Calculated properties

| Crystal | Space group | Method | Theoretical energy band gap [eV] |
|---|---|---|---|
| HgZnSi₂O₆ | P3m1, No. 156 | B3LYP | 1.5 |